Simulation summary

(010)-oriented monoclinic NiAgCu2Al6 surface (Cm), 8.2 Å thick layer by DFT (PBEsol) -> N(E) within ~0.2 eV of E_F 0.280 states/eV per atom
(11-20)-oriented rhombohedral IrRh2Ni2Al5 surface (R3m), 6.2 Å thick layer by HSE12s (remark: doubtful: it includes the strain energy of another functional's geometry) -> surface energy per unit area 1.90 J/m2
trigonal Cs2LiMnH6 (P-3m1), O_{H}, 8.33% O-doped by DFT (PBEsol) -> net μ_spin per cell 5 μB, maximum atom-resolved spin moment 2.499 μB
tetragonal YCoGe (P4/nmm), neutral Co_{Y}, 24 atoms per supercell by r2SCAN+rVV10 -> N(E) within ~0.4 eV of E_F 0.665 states/eV per atom, spin polarization near E_F 2.12 %, net μ_spin per cell 5.488 μB, maximum atom-resolved spin moment 2.107 μB